r2SCAN+rVV10 run on clean Si(001)-2×1, reaction SiH3CH3(g) → SiH2CH3* + H* (dissociative adsorption; SiH2CH3 goes to the C atom and H to the Si atom) at the two atoms of one dimer (bare Si and bare C), 2.36 nm² cell finished: new Si-C bond length in the product = 1.91 angstrom, new H-Si bond length in the product = 1.49 angstrom